Calculations on SnGe$_5$N$_8$ (F$\bar{4}$3m, cubic) (keeping the SnSi$_5$N$_8$ lattice) with PET-OMAD-S (machine-learned potential) yield a bulk elastic modulus of 409 GPa. With PBEsol, we obtain for NiZrMg (P$\bar{6}$2m, hexagonal) a bulk elastic modulus of 108 GPa. Calculations on Hf6AlGa2N3 (C2/m) with PET-MAD-S 1.6 (machine-learned potential) yield a bulk elastic modulus of 146 GPa. With PBEsol, we obtain for YZr3N4 (P63/mmc) a bulk elastic modulus of 240 GPa. With PBEsol, we obtain for Fe$_6$CoCr (I4/mmm, tetragonal) (remark: doubtful) a bulk elastic modulus of 220 GPa. Calculations on Ag$_2$CsRbTe$_2$ (P$\bar{3}$m1, trigonal) with PET-MAD-S 1.6 (machine-learned potential) yield a bulk elastic modulus of 26 GPa. With PBEsol, we obtain for Al$_2$Hg$_2$FeMn$_3$ (Fmmm, orthorhombic) a bulk elastic modulus of 126 GPa. With MACE-MPA-0 (machine-learned potential), we obtain for CoLi$_5$SeO$_2$ (P4/mmm, tetragonal) a bulk elastic modulus of 52 GPa. With SevenNet-0 (machine-learned potential), we obtain for Al$_4$Pd$_5$Mg (P4/mmm, tetragonal) a bulk elastic modulus of 139 GPa. In the lab, MgBaF4 (orthorhombic, Cmc21) shows a bulk modulus of 60.65 GPa (293 K, adiabatic, Hill average of measured single-crystal constants, ultrasonic pulse). With PBEsol, we obtain for MgBaF$_4$ (Cmcm, orthorhombic) a bulk elastic modulus of 55 GPa. With r2SCAN, we obtain for In$_2$CuNi$_2$ (P3m1, trigonal) a bulk elastic modulus of 120 GPa. Calculations on Cr$_7$Mo (I4/mmm, tetragonal) (under an applied pressure of 6 GPa) with MACE-MPA-0 (machine-learned potential) yield a bulk elastic modulus of 255 GPa. Calculations on SnAuSb (F$\bar{4}$3m, cubic) with PBEsol yield a bulk elastic modulus of 79 GPa. With r2SCAN, we obtain for CuSbTe$_2$ (Cmmm, orthorhombic) a bulk elastic modulus of 59 GPa. Calculations on TiMgF$_6$ (R$\bar{3}$, rhombohedral) with PBEsol (remark: doubtful: the cell may not be fully relaxed) yield a bulk elastic modulus of 19 GPa. With BEEF-vdW, we obtain for BiO$_2$ (I4$_1$/amd, tetragonal) a bulk elastic modulus of 96 GPa. With EAM (force field), we obtain for Ag$_6$Co (R$\bar{3}$m, rhombohedral) a bulk elastic modulus of 111 GPa. With PBEsol, we obtain for Pt$_2$SnSeS$_2$ (C2/m, monoclinic) a bulk elastic modulus of 44 GPa. Calculations on MgNbCo2 (Fm-3m) with r2SCAN yield a bulk elastic modulus of 159 GPa. Calculations on AgNi$_2$La$_2$ (Cmmm, orthorhombic) with MACE-MPA-0 (machine-learned potential) yield a bulk elastic modulus of 54 GPa. With MACE-MPA-0 (machine-learned potential), we obtain for TlRhNbLi (F$\bar{4}$3m, cubic) a bulk elastic modulus of 157 GPa. Calculations on Pd$_8$Os (I4/mmm, tetragonal) with PBEsol yield a bulk elastic modulus of 222 GPa. With SevenNet-0 (machine-learned potential), we obtain for Pt$_5$Co$_2$Mn (Cmmm, orthorhombic) a bulk elastic modulus of 212 GPa. With PBEsol, we obtain for GaYBr$_6$ (Fm$\bar{3}$m, cubic) a bulk elastic modulus of 35 GPa.